According to HSE06 + SOC, the AlN/InGaN (6.25% In) heterojunction on In0.1875Al0.8125N(0001) (remark: this method failed a lab check: barrier for holes) has a ΔE_v (AlN relative to In0.0625Ga0.9375N) of -0.547 eV.

According to r2SCAN, Ti3Cu4 on diamond(110) has an areal energy density of the interface of 2.37 J m-2.